Simulation summary

Within PBE, 2H-copper scandium oxide ((0001)-plane biaxial strain: -3%) (remark: doubtful) is found to have an electron effective mass of 0.69 m_0.